{"compound": "a free-standing (001) film of 4 cation layers cut from polar orthorhombic (Pca21) Hf0.5Zr0.5O2", "system": "polar axis c, Hf and Zr in alternate planes, with 2 H2O taken up on each face per 26 Å² cell", "method": "PBEsol on r²SCAN+rVV10 geometries", "remark": "not checked against measurements", "polymorph energy of the bulk from which the slab was cut, measured from the monoclinic (P21/c) bulk [meV per cation]": 55.8}